Compound & Space group & Case & Theory & Result \\
\hline
Bi2Sb4O8Se & P-1 & on the lattice of Bi2Sb4O8S & DD-r2SCANH+SOC & theoretical energy band gap 2.94 eV \\
TiP-type zirconium monoarsenide & P6$_{3}$/mmc & at p = 10 GPa & DFT-r2SCAN & electronic DOS in a window of about ±0.2 eV centered on the Fermi energy 0.284 states/eV per atom \\
orthorhombic LuScSe$_{2}$BrCl & Pmm2 & lattice parameters set to LuScS$_{2}$BrCl values & r2SCAN+D3(BJ) & average nearest-neighbour interatomic distance 2.593 Å; mean distance between the selenium site and the 4 closest atoms 2.681 Å \\
monoclinic ZrZn$_{5}$ & P2/m & - & DFT-r2SCAN & electronic DOS in a window of about ±0.4 eV centered on the Fermi energy 0.363 states/eV per atom; highest zone-center phonon frequency of the computed cell 231.3 cm⁻¹ \\
rhombohedral ordered Mg$_{0.5}$Cd$_{1.5}$SnO$_{4}$ & R$\bar{3}$m & - & PET-OMat-S+D3(BJ) (machine-learned potential) & isotropic shear modulus μ (Hill approximation) 39.64 GPa; Young's modulus E in the Hill approximation 108.1 GPa; elastic stiffness c11 182.7 GPa; elastic stiffness c12 105.4 GPa; elastic stiffness c13 100.5 GPa; elastic stiffness c33 208.1 GPa \\
Ga5N2PAs2 & R3m & - & PET-OMAD-S (machine-learned potential) & B$_{0}$ 91 GPa \\
trigonal Ba$_{2}$MgF$_{6}$ & P$\bar{3}$m1 & - & DFT-PBEsol & electron effective mass 0.83 m_e \\
tetragonal phosphonium bromide & P4/nmm & sheared by +4.5% between the [100] and [001] axes & DD-r2SCANH & theoretical direct band gap 6.653 eV \\